Computed values

optB86b-vdW run on Al [No. 213], point defect Zn_{Al} (site 1 of 2), 1/40 substitution (remark: doubtful) finished: average DOS within approximately ±0.4 eV of the Fermi level = 0.389 states/eV per atom
r2SCAN run on AgIn8 [No. 139], (100) facet, film thickness 14.7 Å finished: mean NN distance = 3.130 Å, slab thickness d between the centres of the outermost atoms = 12.79 Å, separation of the closest pair of atoms = 3.003 Å